Computed values

Compound & Symmetry & Method & Remark & Electron effective mass [m_e] \\
\hline
K2FrI2Br & #8 & r²SCAN & - & 0.36 \\
Mg3Ga3Si2TaO14 & P321 & LDA & - & 0.50 \\
PtTeClF & #2 & r²SCAN+rVV10 & - & 0.64 \\
Tl2GeCl5Br & #107 & MVS & - & 0.57 \\
Zn2Mg2TeS3 & #8 & r²SCAN+D4 & - & 0.23 \\
Sr3BaCl4I4 & #107 & HSE & - & 0.45 \\
In2Al2PAsSb2 & #42 & GGA-PBEsol & doubtful: the gap is so narrow that the bands may be inverted & 0.06 \\
HgCu2SiS4 & #7 & HSE12s & - & 0.24 \\
NaKRbFrOBr2 & #44 & GGA-PBEsol & - & 0.32 \\
CdHgZn2S4 & R3m & GGA-PBEsol & - & 0.10 \\
calcium indate (CaIn2O4) & #227 & WC & - & 0.30 \\
HfTi3Ge2C6 & P3m1 & GGA-PBEsol & doubtful & 0.60 \\